Within r2SCAN+rVV10, CsI [No. 225] is found to have a ΔH$_{f}$ of -1.76 eV per atom. Experimentally, CsI (Pm-3m) has a formation enthalpy of -337 kJ/mol (298 K).

Zn3InAlN4 [Pna21] was studied in r2SCAN meta-GGA, where its ΔH$_{f}$ equals -0.35 eV per atom.

LaGa$_{3}$O$_{6}$ [No. 14] was studied in r2SCAN meta-GGA, where its ΔH$_{f}$ equals -2.46 eV per atom.

Within r2SCAN meta-GGA, Sm$_{4}$EuNi$_{3}$C [No. 63] is found to have a ΔH$_{f}$ of -0.25 eV per atom.

Within r2SCAN meta-GGA, AuAlWO$_{6}$ [No. 2] is found to have a ΔH$_{f}$ of -1.91 eV per atom.

V$_{7}$Tc$_{7}$Ni$_{3}$Al$_{4}$B$_{14}$ [No. 38] was studied in DFT (PBEsol), where its ΔH$_{f}$ equals -0.66 eV per atom.

Ni$_{2}$Pd$_{3}$Cu$_{3}$ [No. 99] was studied in r2SCAN meta-GGA, where its ΔH$_{f}$ equals -0.04 eV per atom.

Within r2SCAN+rVV10, Mn2PdBi2 [P3m1] is found to have a ΔH$_{f}$ of -0.09 eV per atom.